Computed values

Experiment gives CeOs4P12 (Im-3) a = 8.063 Å (filled skutterudite, LaFe4P12 type).
Q: What does r²SCAN give for CeOs4P12 [Im-3]?
A: The a is 8.087 Å.